The reaction OH* + NH3 → NH2* + H2O (surface group's replacement) on α-cristobalite SiO2(101) with 4.9 single silanols per nm² (1.63 nm² cell) was studied in r2SCAN+rVV10 (remark: charges from the smooth valence density), where its Bader charge of the reacting Si atom at the transition state equals 3.21 e, its Bader charge of the reacting O atom at the transition state equals -1.33 e, its Bader charge of the reacting N atom at the transition state equals -1.59 e and its Bader charge of the reacting H atom at the transition state equals 0.58 e.
The reaction Ti(NMe2)3* → Ti(NMe2)2* + NMe2* (further dissociation; following Ti(NMe2)4 → Ti(NMe2)3* + NMe2*; the grafted Ti is bonded to three N of the surface) on bare β-Si3N4(0001) (periodic cell with a 1.50 nm² cross section) was studied in r2SCAN+rVV10 (remark: the saddle may be that of another motion; charges from the smooth valence density), where its Bader charge of the reacting Si atom at the transition state equals 3.06 e and its Bader charge of the reacting Ti atom at the transition state equals 2.03 e.